DFT results

r2SCAN+rVV10 predicts that silicon replacing nitrogen in h-boron nitride (P63/mmc) has a N_unpaired (q = +3) of 0.0, a N_unpaired (q = +1) of 0.0, a N_unpaired (q = 0) of 1 and a N_unpaired (q = -1) of 0.0. HSE06//r2SCAN+rVV10 gives OH-bearing a-Al2O3 + 5.4 HF(ads)/nm² in a rearranged geometry (cell area 1.11 nm²) (remark: a rebuilt layer, which a real surface needn't reach; one patch of a glass that a learned potential made) a vacuum-referenced VBM of the slab's upper half of -7.43 eV and a lowest empty level of the top half of the slab, measured from vacuum of -1.79 eV. LDA on r2SCAN+rVV10 geometries predicts that a slab model of the orthorhombic Pca21 ZrO2 (111) surface (free-standing, 5 cation layers) (c-axis polarization, 1 H2O added to each side of the slab, in-plane cell area 46 Å²) (remark: not checked against measurements; it may have no barrier to the lower form; sensitive to the arrangement of H; only metastable) has a vacuum level difference between the polar faces (positive minus negative) of -1.44 eV. ωB97M-V//PBE0-D3(BJ) predicts that the gas-phase reaction BH3(PH3) → BH3 + PH3 (remark: this method missed its lab check) has a DH_298 (bond dissociation enthalpy) of 94.4 kJ/mol, a Gibbs free energy change of the reaction at 298 K and 1 bar of 53 kJ/mol, a Gibbs free energy change of the reaction at 500 K and 1 bar of 25 kJ/mol and a Gibbs free energy change of the reaction at 700 K and 1 bar of -3 kJ/mol. HSE06 on r2SCAN+rVV10 geometries predicts that (Mg, Ti)-codoped w-AlN with Mg on 8.33% and Ti on 8.33% of cation sites (relaxed lattice parameters and positions (zero stress), one Al40Mg4Ti4N48 SQS, no configurational averaging) (remark: this method missed its lab check) has a calculated band gap (counting any defect levels) of 3.21 eV. GGA-PBEsol predicts that the band of the rock of CH3 bonded to C (mixed with the rock of CH3 bonded to N; the highest in wavenumber of 3 such; 4 modes per cell) at the reacting site after the step O-H* + Hf(NEtMe)4 → O-Hf(NEtMe)3* + HNEtMe on Ge(100)-(2×1), with one OH and one H on each dimer, and every OH on the same side of the row (1.3 nm² cell) (remark: not checked against measurements; the product may have lower forms) has an infrared intensity per cell for polarization perpendicular to the surface of 5.6 km/mol. rev-vdW-DF2 predicts that an adlayer of SiH3 on Si-terminated IrSi(011) (axes b < a < c) (1.57 nm² cell) (remark: not checked against measurements; at best metastable in rev-vdW-DF2) has an average formation energy per adsorbate at a coverage of 0.6 nm⁻², relative to gas-phase SiH4 and H2 of -1.43 eV, an average formation energy per adsorbate at a coverage of 5.7 nm⁻², relative to gas-phase SiH4 and H2 of -1.11 eV and an average formation energy per adsorbate at a coverage of 6.4 nm⁻², relative to gas-phase SiH4 and H2 of -1.01 eV. optB86b-vdW on r2SCAN geometries predicts that vacancy-mediated platinum diffusion in orthorhombic titanium disilicide (Fddd) (substituting for Si, as a complex with a vacant Si site, axes ordered a < b < c) (remark: the same calculation in r2SCAN missed its lab check; an upper bound) has a diffusion activation energy at constant vacancy concentration of 0.22 eV.